First-principles data

Task: estimate the r²SCAN on HSE06 geometries result for the Y_Ge–F_O pair in hexagonal GeO2 (charge +1, spin 1/2, about C1 symmetry, nucleus: Ge with 4 O at 1.73 to 1.80 Å, 1.8 Å from the atom with the most spin).
Answer: quadrupole coupling eQVzz/h of ⁷³Ge -17.8 MHz and net spin on the atom (in its Voronoi cell) -0.010 electrons